DFT results

HSE06 hybrid DFT gives B on Si's site next to Hf on Si's site in α-quartz SiO2 (space group P3221) (charge 0, spin 1/2, about C1 symmetry, nucleus: B with 4 O at 1.40 to 1.49 Å, part of the defect, 1.48 Å from the atom with the most spin) (remark: in a test radical the isotropic part was over 25% off the all-electron value) an isotropic ¹¹B hyperfine coupling a of -21.1 MHz and an axial ¹¹B hyperfine coupling b (A∥ = a + 2b) of -2.79 MHz.
HSE06 hybrid DFT predicts that C on B's site next to O on N's site in BN (space group F-43m) (charge -1, spin 1/2, about Cs symmetry, nucleus: B with 1 O at 1.52 Å, 2 N at 1.57 Å and 1 C at 1.58 Å, 1.58 Å from the atom with the most spin) (remark: in a test radical the isotropic part was over 25% off the all-electron value) has an isotropic ¹¹B hyperfine coupling a of -14.2 MHz and an axial ¹¹B hyperfine coupling b (A∥ = a + 2b) of -1.49 MHz.